Simulation summary

amorphous InGaZnO4 cooled from the melt at 270 K/ps, O atom (neighbours Ga at 1.85 Å (which has 4 O), Ga at 1.85 Å (4 O), In at 2.26 Å (5 O); 2.37 Å from the defect) at an O vacancy (charge +2; the missing O was bonded to 2 Ga and 1 Zn; nearest metals Ga at 2.1 Å, Ga at 2.7 Å, Zn at 2.7 Å, Ga at 3.4 Å and Zn at 3.9 Å) by r2SCAN (remark: such values missed their lab check; a learned potential made the glass) → quadrupole coupling C_Q of ¹⁷O 5.72 MHz, field-gradient asymmetry η 0.42